Calculated properties

a-SiO₂ with OH coverage of 4.1 nm⁻², C atom (in a molecule with no bond to the surface; bonded to 2 H and 2 C; C-C 1.48 to 1.52 Å) of intact adsorbed butanal, surface coverage 0.69 nm⁻²; r2SCAN ΔSCF on r2SCAN+rVV10 geometries (remark: not checked against measurements; one small patch, and a learned potential made the glass; the surface is metastable, as it has a lower form; at best metastable, as a reacted form is lower); core-level C 1s binding-energy shift (relative to C bonded to 2 H and 2 C in gaseous butanal, 1.50 and 1.52 Å from its heavy neighbours): -0.26 eV; initial-state part of the C 1s shift (relative to C bonded to 2 H and 2 C in gaseous butanal, 1.50 and 1.52 Å from its heavy neighbours): 0.52 eV; final-state (screening) part of the C 1s shift (relative to C bonded to 2 H and 2 C in gaseous butanal, 1.50 and 1.52 Å from its heavy neighbours): -0.78 eV
clean monoclinic HfO₂(1̄11) slab, C atom (in C9H24HfN3; bonded to 3 H and N; C-N 1.48 Å; one of 2 alike) of the adsorbed product of the step Hf(NEtMe)4 → Hf(NEtMe)3* + NEtMe*, surface coverage 0.76 nm⁻²; r2SCAN ΔSCF on r2SCAN+rVV10 geometries (remark: not checked against measurements; the product may have lower forms); C 1s CLS (reference: C bound to 3 H and 1 N in gas-phase TEMAHf): 0.00 eV; initial-state C 1s CLS (ref. C bound to 3 H and N in TEMAH gas): 1.08 eV; screening contribution to the C 1s binding energy shift with respect to C bound to 3 H and N in gaseous TEMAH: -1.08 eV
amorphous Al2O3 with 7.2 OH per nm², C atom (bonded to 3 C) of intact adsorbed benzaldehyde, coverage 0.90 per nm²; r2SCAN ΔSCF on r2SCAN+rVV10 geometries (remark: not checked against measurements; one small patch, and a learned potential made the glass; the surface is metastable, as it has a lower form; less sure, as electrons probably drifted into a level that the hole pulls down); core-level C 1s binding-energy shift (relative to C bonded to 3 C in gaseous benzaldehyde): 0.13 eV; final-state (screening) part of the C 1s shift (relative to C bonded to 3 C in gaseous benzaldehyde): -0.85 eV